First-principles data

Fr2NiCl6(110) surface [Fm-3m, cubic] (t_film = 10.9 Å) was studied in r²SCAN+rVV10, where its surface formation energy equals 0.22 J m⁻².
Within DFT-r2SCAN, Zr6PtPd(100) surface [I4/mmm, tetragonal] (t_film = 11.7 Å) is found to have a surface formation energy of 1.67 J m⁻².
Within r²SCAN+SOC, SrPd2Au4(100) surface [I4/mmm, tetragonal] (t_film = 3.5 Å) (remark: doubtful: it includes the strain energy of another functional's geometry) is found to have a surface formation energy of 1.31 J m⁻².
Within DFT-r2SCAN, the (100) surface of WNiAl [Cmmm] (8.1 Å film) is found to have a surface formation energy of 2.44 J m⁻².
AlCu(010) surface [P2_1/m, monoclinic] (t_film = 10.0 Å) was studied in DFT-PBEsol, where its surface formation energy equals 1.54 J m⁻².
Within SOGGA, YCoGe2(001) surface [Cmcm, orthorhombic] (t_film = 4.1 Å) (remark: doubtful: it includes the strain energy of another functional's geometry) is found to have a surface formation energy of 1.46 J m⁻².
Within MACE-MPA-0 (machine-learned potential), WAg(100) surface [Cmme, orthorhombic] (t_film = 6.3 Å) is found to have a surface formation energy of 1.84 J m⁻².
NaO(010) surface [Immm, orthorhombic] (t_film = 14.5 Å) was studied in CHGNet 0.3.0 (machine-learned potential), where its surface formation energy equals 0.33 J m⁻².
Pd7In3(010) surface [C2/m, monoclinic] (t_film = 8.2 Å) was studied in DFT-PBEsol, where its surface formation energy equals 1.56 J m⁻².
ScTi3(001) surface [Cmcm, orthorhombic] (t_film = 7.0 Å) was studied in TM (remark: doubtful: it includes the strain energy of another functional's geometry), where its surface formation energy equals 2.10 J m⁻².
Within PET-OMat-S (machine-learned potential), the (110) surface of La4YCu5 [P4/mmm] (7.5 Å film) (remark: doubtful: the cells may differ in a second way, such as a distortion that only some of them made, so their differences needn't come from the stated change) is found to have a surface formation energy of 0.75 J m⁻².
Within DFT-r2SCAN, Pt2NiCu3(001) surface [I4_1/amd, tetragonal] (t_film = 16.5 Å) is found to have a surface formation energy of 1.92 J m⁻².
Within SevenNet-0 (machine-learned potential), Mg2Y2Cu(010) surface [Ibam, orthorhombic] (t_film = 13.5 Å) is found to have a surface formation energy of 0.55 J m⁻².
RbY2TlS4(11-20) surface [P-6m2, hexagonal] (t_film = 8.0 Å) was studied in MACE-MPA-0 (machine-learned potential), where its surface formation energy equals 0.56 J m⁻².
Within rev-vdW-DF2, TaNb2WC4(11-20) surface [R3m, rhombohedral] (t_film = 7.8 Å) (remark: doubtful: it includes the strain energy of another functional's geometry) is found to have a surface formation energy of 3.40 J m⁻².
The (010) surface of MgF2 [Pbcn] (11.1 Å film) was studied in WC (remark: doubtful: it includes the strain energy of another functional's geometry), where its surface formation energy equals 0.89 J m⁻².